Task: estimate the r2SCAN-D4//PBE0-D3(BJ) result for the gas-phase reaction TeMe(iPr) → TeMe + iPr (remark: spin-orbit coupling is treated only roughly).
Answer: BDE at 298 K 179.3 kJ/mol

Q: What does HSE06 + transition-state theory with r2SCAN prefactors give for interstitial H in amorphous In-Ga oxide (In:Ga = 1:1) (180-atom sample no. 4) (remark: a learned potential made the glass; the activation energy is too high, to judge by measurements)?
A: The E_a of defect diffusion in charge state +1, 100–400 °C is 1.29 eV and the log10 of the Arrhenius prefactor of the diffusivity in cm²/s for charge +1 between 100 and 400 °C is -1.1.

Task: estimate the scalar-relativistic r2SCAN result for an isolated Ca⁰–Au⁰ atom pair (lowest electronic state found, relative to the separate atoms) (remark: not checked against measurements).
Answer: interatomic potential at 1.3 Å 40.97 eV, interatomic potential at 1.4 Å 26.17 eV, interatomic potential at 1.5 Å 16.57 eV, interatomic potential at 1.6 Å 10.11 eV, interatomic potential at 1.8 Å 2.813 eV and interatomic potential at 2 Å -0.579 eV

Task: estimate the transition-state theory on HSE06-D3(BJ)//r2SCAN+rVV10 with a CCSD(T) cluster correction result for the etch step (*N)SiF3 + H2(g) → *NH + SiHF3(g) (H2 breaking the last Si-N back bond; once the site has reacted with 2 HF; the site also has a dative bond) on β-Si3N4(0001) with 6.0 × 10¹⁴ NH2/cm² and 6.0 × 10¹⁴ NH/cm² (1.50 nm² cell) (remark: r2SCAN+rVV10 missed its lab check on barriers; the reference surface relaxed to a lower form).
Answer: log10 reaction rate (s⁻¹ per free site, from gas, 1 Torr, 25 °C) -32.1, log10 reaction rate (s⁻¹ per free site, from gas, 1 Torr, 250 °C) -16.9 and log10 reaction rate (s⁻¹ per free site, from gas, 1 Torr, 600 °C) -8.8

Task: estimate the optB88-vdW//r2SCAN+rVV10 result for an inhibitor layer of butanethiol (bound by BuSH + OH* → C4H9S* + H2O) on a-SiO2 with an OH site density of 4.1 sites/nm² (1.45 nm² cell) (remark: r2SCAN+rVV10 missed its lab check on layers' densities and losses; one patch of a glass that a learned potential made; the slab has a lower form; this layer may not form).
Answer: reaction energy per molecule for raising the grafting density from 0 to 0.7 nm⁻² 0.06 eV, reaction energy per molecule for raising the grafting density from 0.7 to 1.4 nm⁻² 0.22 eV, reaction energy per molecule for raising the grafting density from 1.4 to 2.1 nm⁻² 0.01 eV and reaction energy per molecule for raising the grafting density from 2.1 to 2.8 nm⁻² 0.09 eV

Q: What does B3LYP-D4/C-PCM with 12 explicit outer waters give for [Ir(OH)3(H2O)3] in aqueous solution (octahedral, singlet)?
A: The d_avg(Ir–OH) is 2.043 angstrom, the mean Ir–O(water) bond distance is 2.109 angstrom, the average hydrogen-bond number ⟨N_HB⟩ (donor: solute, acceptor: outer waters) is 7.7 and the average hydrogen-bond number ⟨N_HB⟩ (donor: outer waters, acceptor: solute) is 6.7.

Q: What does harmonic transition-state theory on RPBE//rev-vdW-DF2 give for the reaction Ru(dmpd)2* → Ru(dmpd)* + dmpd* on Ru(0001) (dmpd: 2,4-dimethylpentadienyl) (remark: the saddle is mainly another motion than the bond's breaking; further bonds break past the saddle)?
A: The base-10 logarithm of the per-site reverse rate constant in s⁻¹ at 300 °C and unit coverages is -14.7 and the log10 of the probability of reaction per surface impingement from the gas at 300 °C is -21.4.

Task: estimate the HSE06 result for an O vacancy near the interface of SiO2 on Si(001) (model 3) (2.7 Å into the amorphous SiO2 from interface 1, at a site bonded to 2 Si) (remark: one site in one model; one charge is only metastable; not converged with the cell's size; this method missed its lab check; includes rebonding).
Answer: configuration coordinate displacement ΔQ for the +2/0 transition 14.1 amu^½ Å

Task: estimate the harmonic transition-state theory on r2SCAN+rVV10//rev-vdW-DF2 result for the fragmentation Ta(HCl)(NH2)Cl3(a) → Ta(NH2)Cl3(a) + HCl(a) on (10-11)-oriented ε-TaN with nitrogen termination (remark: the same calculation in rev-vdW-DF2 missed its lab check on barriers; freeing the products takes more than this barrier; no saddle, and the path may rise further; a reactant or product has no intact minimum).
Answer: log10 k_f(200 °C) in s⁻¹ 12.3, log10 k_f(300 °C) in s⁻¹ 12.3 and log10 k_f(400 °C) in s⁻¹ 12.3

Q: What does HSE06 ΔSCF on r2SCAN+rVV10 geometries give for a surface O atom (bonded to Si; accepting an H bond from N, accepting 2 H bonds from O; level with the adsorbate-free surface's top heavy atom) beside reacted Zr(NMe2)4 (turned into C8H26N4Zr (with H2 from the slab, on O)) on 4H-SiC(0001), with one OH on each top Si atom (coverage 1.02 per nm²) (remark: its lab check passed, but had no case like this; an idealized termination; other products may be lower)?
A: The O 1s BE (vs. E_vac of the adsorbate-free surface, one-point calibration to experiment) is 533.92 eV.

Task: estimate the ωB97M-V//ωB97X-D3(BJ) result for the gas-phase dissociation NH2OH⁻ (in loosely held pieces) → NH2 + OH⁻ (parent molecule: hydroxylamine) (remark: not checked against measurements; the ion is at best metastable).
Answer: 0 K dissociation energy 0.81 eV

Task: estimate the B2GP-PLYP-D3(BJ)//ωB97X-D3(BJ) result for gaseous Mg(allyl)⁺ (singlet, cation of: (allyl)magnesium).
Answer: ΔE_elec(triplet − singlet) 0.40 eV

Q: What does ωB97M(2)//PBE0-D3(BJ) give for the gas-phase reaction Sr(dmae)2 → Sr(dmae) + dmae (dmae: 2-dimethylaminoethoxo) (remark: not checked against measurements)?
A: The BDE at 298 K is 426.6 kJ/mol.

Q: What does B2GP-PLYP-D3(BJ)//ωB97X-D3(BJ) give for gaseous BMeBr (name: bromo(methyl)boron)?
A: The IP_ad is 6.58 eV.

Task: estimate the r2SCAN+rVV10 result for wz-GaN with a cation-site B concentration of 4.17% ((0001) film at +3% biaxial strain, one quasi-random Ga46B2N48 cell) (remark: not checked against measurements).
Answer: square of the thickness-mode electromechanical coupling factor k_t 3.6 %

Task: estimate the r2SCAN+rVV10 result for polar orthorhombic (Pca21) HfO2 with uncompensated vacancies on 3.12% of the O sites ((001) film at +2% biaxial strain, Hf32O62 cell, single domain, axis 1 the long one and 3 along the polarization as counted from fluorite) (remark: not checked against measurements).
Answer: second-order elastic constant C11 299 GPa, second-order elastic constant C22 378 GPa, second-order elastic constant C33 338 GPa, second-order elastic constant C23 107 GPa, second-order elastic constant C13 79 GPa and second-order elastic constant C12 95 GPa

Q: What does r2SCAN give for a vacancy on an O site in a stack of m-HfO2(010) with TiN(001) electrodes on both sides (4.4 Å from the electrode's outer plane at interface 2, in the monoclinic HfO2, at a site bonded to 4 Hf, 9.4×10¹³ per cm²) (remark: one site in one model)?
A: The electron transfer to the electrode from the defect (QTAIM/Bader), number of electrons is 0.00 and the shortest Hf···Hf distance across the vacancy site is 3.08 angstrom.

Task: estimate the LAK on r2SCAN geometries result for H-substituted InGaZnO4 (R3m, 6.25% of the O sublattice, 3.1×10²¹ cm⁻³) (crystal with Ga and Zn in separate layers, periodic array of neutral dopants, site beside 1 Ga and 3 Zn, at the undoped r2SCAN lattice, no spin-orbit coupling) (remark: not checked against measurements; the Fermi level is uncertain).
Answer: electron Fermi energy referenced to the conduction band edge 1.415 eV

Task: estimate the r2SCAN-D4//ωB97X-D3(BJ) result for dissociative attachment (e + TaBr → Ta + Br⁻, gas phase) (remark: not checked against measurements; a ground state's spin is unsure; an atom's spin-orbit lowering may be too small).
Answer: thermodynamic threshold energy at 0 K 0.43 eV

Task: estimate the PBEsol result for hcp Na.
Answer: lattice constant a 3.720 angstrom and unit-cell parameter c 6.072 angstrom
When Na (P63/mmc) is measured, a = 3.767, c = 6.154 Å (α).

Q: What does LAK on r2SCAN geometries give for an O atom (bonded to 3 Ga at 1.83 to 2.01 Å) in In-Ga-Zn oxide (amorphous, 1:4:1 metal atomic ratio) (defect-free, quenched sample 2) (remark: such values missed their lab check; a learned potential made the glass)?
A: The ¹⁷O NMR quadrupolar coupling parameter C_Q is 4.35 MHz.

Task: estimate the ωB97M-V/SMD//B3LYP-D4 result for the second intermediate in the aqueous cleavage of the Ta-O bond of TaO(OH)2-OTaO(OH)2 (a cluster model of Ta2O5) by NH2OH (by its O) (3 further explicit waters, etchant at 1 mol/L, a path on which the metal first binds the new group; at this point: with the bond whole and a new group other than water on the metal).
Answer: WBI(Ta–O_leaving) 0.43, central Ta atomic charge (IAO) 1.89 e and leaving-oxygen IAO charge -0.81 e

Task: estimate the r2SCAN molecular dynamics result for one impact of a neutral 25 eV Ar atom on adsorbate-free monoclinic HfO2(-111) (incident along the normal, aimed at a point 0.1 Å from the middle of the widest gap between the top atoms, on a line that passes 0.30 Å from O 2.0 Å below the top and 1.78 Å from Hf 1.5 Å below the top, slab at 0 K, depths below the host's highest atom, negative above it) (remark: one trajectory, not a mean).
Answer: potential energy change at 1.2 fs -0.04 eV, potential energy change at 7.1 fs 0.00 eV, potential energy change at 13 fs 0.37 eV, potential energy change at 19 fs 1.70 eV, potential energy change at 25.4 fs 5.70 eV and potential energy change at 33.2 fs 13.88 eV

Q: What does ωB97M-V//ωB97X-D3(BJ) give for loss of S⁻ from gaseous IrS2⁻ to give IrS (remark: not checked against measurements; unsure, as CCSD(T) disagrees)?
A: The 0 K dissociation energy is 4.85 eV.